Calculated properties

Y3CuO [P4/mbm, No. 127] by v2-sregTM => electronic density of states near the Fermi level (within about 0.2 eV) 0.767 states/eV per atom
ScB2C [Pmma] by DFT-PBEsol => electronic density of states near the Fermi level (within about 0.2 eV) 0.259 states/eV per atom
Co4CuIn [F-43m, No. 216], parallel spin alignment by LDA+SOC => electronic density of states near the Fermi level (within about 0.2 eV) 1.524 states/eV per atom, maximum site-projected spin moment 1.460 μB, max. abs. orbital moment on a single atom 0.086 μB
Hf3ZrAs4O2 [Amm2] by vdW-DF3-opt1 => electronic density of states near the Fermi level (within about 0.2 eV) 0.144 states/eV per atom
B2 CoFe, uniaxial [001] strain of +0.8% by DFT-PBEsol => electronic density of states near the Fermi level (within about 0.2 eV) 0.826 states/eV per atom, mean carrier speed at the Fermi energy 3.610 10⁵ m/s, DOS spin polarization near EF -62.21 %, maximum site-projected spin moment 2.716 μB, MAE per atom (> 0 for easy axis) 0.009 meV per atom, volumetric magnetocrystalline anisotropy Kmc (positive for easy axis, negative for easy plane) 0.135 MJ/m³ [observed: unstrained Fe0.5Co0.5 (alloy): magnetic anisotropy constant = -0.0068 MJ/m³ (293 K, K1; composition in %); unstrained CoFe (Pm-3m): ordered moment = 2.9 μB (for Fe, ordered alloy, neutron diffraction and magnetometer)]
GeBi2Se2Te2 [R-3m, No. 166], P = 2 GPa by DFT-r2SCAN => electronic density of states near the Fermi level (within about 0.2 eV) 0.415 states/eV per atom
Cd9Li [Pmmm, No. 47] by DFT-r2SCAN => electronic density of states near the Fermi level (within about 0.2 eV) 0.315 states/eV per atom
TiW2Al5 [P4/mmm, No. 123], uniaxial [110] strain of -0.5% by DFT-PBEsol => electronic density of states near the Fermi level (within about 0.2 eV) 0.599 states/eV per atom, strain energy per atom 0.270 meV per atom, σ_uniaxial (tensile > 0) -1.312 GPa
PrNi5 [P6/mmm] by DFT-PBEsol (remark: doubtful: the cells may differ in a second way, such as a distortion that only some of them made, so their differences needn't come from the stated change) => electronic density of states near the Fermi level (within about 0.2 eV) 2.669 states/eV per atom
Au2CuPbTe4 [I-42m] by HSE12 => electronic density of states near the Fermi level (within about 0.2 eV) 0.361 states/eV per atom
Sn2Cd2SeTe3 [I4/mmm, No. 139], in the unit cell of Sn2Ge2SeTe3 by DFT-PBEsol => electronic density of states near the Fermi level (within about 0.2 eV) 0.248 states/eV per atom
Mn4PtPd2Ni3 [P4mm, No. 99] by r²SCAN+SOC => electronic density of states near the Fermi level (within about 0.2 eV) 0.520 states/eV per atom, maximum site-projected spin moment 3.939 μB, max. abs. orbital moment on a single atom 0.063 μB
AlAuB4 [P6/mmm], on the lattice of MgAuB4 by DFT-PBEsol => electronic density of states near the Fermi level (within about 0.2 eV) 0.149 states/eV per atom
Ir2CoNiAl4 [P4/mmm, No. 123] by DFT-PBEsol => electronic density of states near the Fermi level (within about 0.2 eV) 0.391 states/eV per atom
Y2CoMnCSi2 [Cm, No. 8], uniaxial [001] strain of -1% by AM05 => electronic density of states near the Fermi level (within about 0.2 eV) 0.446 states/eV per atom
Lu3Co2Zn [P4/mmm, No. 123] by WC => electronic density of states near the Fermi level (within about 0.2 eV) 0.566 states/eV per atom, DOS spin polarization near EF 8.64 %, maximum site-projected spin moment 0.414 μB
NiTeBr [C2/m, No. 12] by r²SCAN+D3(BJ) => electronic density of states near the Fermi level (within about 0.2 eV) 0.787 states/eV per atom
ZrPtSe3Te [Cm, No. 8], P = 1.5 GPa by HSE06+D3(BJ) => electronic density of states near the Fermi level (within about 0.2 eV) 0.097 states/eV per atom
TiRu2Ni [P4/mmm, No. 123] by DFT (LDA) => electronic density of states near the Fermi level (within about 0.2 eV) 0.933 states/eV per atom, mean carrier speed at the Fermi energy 4.127 10⁵ m/s
Hf5Bi4 [I4/m], +0.8% biaxial strain in the (001) plane by DFT-PBEsol => electronic density of states near the Fermi level (within about 0.2 eV) 0.967 states/eV per atom, strain energy per atom 0.856 meV per atom, mean in-plane stress σ∥ (positive = tensile) 0.805 GPa
Co3Pt2Fe3 [R-3m, No. 166] by DFT-HSE06 => electronic density of states near the Fermi level (within about 0.2 eV) 0.358 states/eV per atom, DOS spin polarization near EF -38.45 %, maximum site-projected spin moment 3.453 μB
CuAl2-type AgIn2, +1.5% [001] uniaxial strain, lateral dimensions fixed by r²SCAN+SOC => electronic density of states near the Fermi level (within about 0.2 eV) 0.378 states/eV per atom
A15 Nb3In, uniaxial [110] strain of +1.5% by LAK => electronic density of states near the Fermi level (within about 0.2 eV) 1.341 states/eV per atom
CuPtNiGa [P4/nmm, No. 129] by DFT (LDA) => electronic density of states near the Fermi level (within about 0.2 eV) 0.408 states/eV per atom